Calculated properties

compound & symmetry & case & method & remark & result \\
\hline
monoclinic LaO$_4$V & - & Ca-on-La substitution (Ca$_{\mathrm{La}}$), substitution level 1/4 & rMS-RPBEl & - & net spin magnetic moment per cell 0.999 μB; highest spin moment of any atom 0.168 μB \\
cubic CoGeMnTi & F$\bar{4}$3m & neutral antisite Mn on the Ge sublattice (Mn$_{\mathrm{Ge}}$), 32-atom host supercell & optPBE-vdW & doubtful & net spin magnetic moment per cell 3.006 μB; highest spin moment of any atom 2.426 μB \\
Br$_6$CdMn$_2$ & - & neutral Br-site vacancy (V$_{\mathrm{Br}}$) in a sheet, 36-atom host supercell & r²SCAN & - & net spin magnetic moment per cell 39 μB; highest spin moment of any atom 4.470 μB \\
CuAlSe2 & P42/m & neutral Al-on-Se antisite, 32-atom cell & GGA-PBEsol & - & net spin magnetic moment per cell 1 μB; highest spin moment of any atom 0.082 μB \\
trigonal Pb3SSeTe & P3m1 & Pb_{Te}^0 center (site 1 of 2), 36-atom cell & DFT-LDA & - & net spin magnetic moment per cell 0.009 μB; highest spin moment of any atom 0.002 μB \\
rhombohedral I$_6$Na$_2$SnSr & R3 & neutral Na-site vacancy (V$_{\mathrm{Na}}$) (site 1 of 2), 40-atom host supercell & GGA-PBEsol & - & net spin magnetic moment per cell 0.952 μB; highest spin moment of any atom 0.052 μB \\
W2Mo2S5Te3 & P3m1 & Sc substituting for W (next to 6 S), 1 in 6 & r2SCAN+rVV10 & doubtful & net spin magnetic moment per cell 0.212 μB; highest spin moment of any atom 0.040 μB \\
monoclinic Al$_2$CaO$_4$ & P2$_1$/m & Na-on-Al substitution (Na$_{\mathrm{Al}}$) (site 1 of 2), substitution level 1/8 & r²SCAN & - & net spin magnetic moment per cell 2 μB; highest spin moment of any atom 0.544 μB \\
monoclinic Cl$_3$MoO & C2 & P-on-O substitution (P$_{\mathrm{O}}$), substitution level 1/6 & r2SCAN+rVV10 & - & net spin magnetic moment per cell 5 μB \\
CaZnO2 & Pnma & neutral Ca vacancy, 32-atom cell & r²SCAN & - & net spin magnetic moment per cell 2 μB; highest spin moment of any atom 0.178 μB \\
chalcopyrite AgAlSe$_2$ & - & Ta-on-Al substitution (Ta$_{\mathrm{Al}}$), substitution level 1/8 & GAM & - & net spin magnetic moment per cell 1.926 μB; highest spin moment of any atom 1.278 μB \\
Mg2CuAs2O8 & P-1 & neutral O vacancy (site 1 of 4), 26-atom cell & PBEsol+U+D3(BJ) & - & net spin magnetic moment per cell 0.000 μB; highest spin moment of any atom 0.000 μB \\